Simulation summary

Q: What does PBEsol on rescaled r2SCAN geometries give for cleavage along the (210) plane of NaCl in Fm3̄m (separated between two adjacent mixed Na–Cl layers, originally 1.25 Å apart) (remark: not checked against measurements; may be a few % off, from the grid)?
A: The maximum traction under rigid separation (estimated at the r2SCAN peak-traction opening) is 3.68 GPa.

Q: What does PBEsol on r2SCAN geometries give for substitutional Sc in Rh in Fm3̄m (remark: not checked against measurements)?
A: The solution energy of Sc relative to bulk Sc is -2.00 eV.

Q: What does RPBE on rescaled r2SCAN geometries give for the O_i-S_Al defect pair (S off-center) in Al in Fm3̄m (108-site cell, pair separation 2.79 Å, no common host neighbours, O with 3 and S with 3 Al neighbours) (remark: not checked against measurements; may include binding to the vacancy beside S)?
A: The Eb (positive if bound) is 0.126 eV.

Task: estimate the HSE06 on r2SCAN geometries result for an O atom (bonded to 3 In and 1 Zn at 2.06 to 2.19 Å) in amorphous In-Ga-Zn oxide (In:Ga:Zn = 2:1:2) (defect-free, quenched sample 5) (remark: such values missed their lab check; a learned potential made the glass).
Answer: ¹⁷O quadrupolar coupling constant C_Q -2.82 MHz